Simulation summary

r2SCAN+rVV10 predicts that a neutral O atom on C's site in H-capped 4H-SiC(11-20) (1.07 nm² cell) (remark: this method missed its lab check; includes a rearrangement of the surface; other bonds change too; the dopant has lost some of that site's bonds) has a segregation energy from the fifth atomic layer to the top atomic layer (negative if favourable) of -0.89 eV and a segregation energy from the fifth atomic layer to the second atomic layer (negative if favourable) of -0.59 eV.
r2SCAN+rVV10 predicts that a neutral As atom on C's site in diamond(110) covered with H (1.07 nm² cell) (remark: this method missed its lab check; a carrier lies partly on the slab's underside; includes a rearrangement of the surface; its electronic state is in doubt) has a segregation energy from the fifth atomic layer to the top atomic layer (negative if favourable) of -4.04 eV.
r2SCAN+rVV10 predicts that a neutral Al atom on In's site in clean (111)A surface of InP with 2×2 reconstruction (1.80 nm² cell) (remark: this method missed its lab check) has a segregation energy from the fifth atomic layer to the top atomic layer (negative if favourable) of 0.34 eV and a segregation energy from the fifth atomic layer to the third atomic layer (negative if favourable) of -0.02 eV.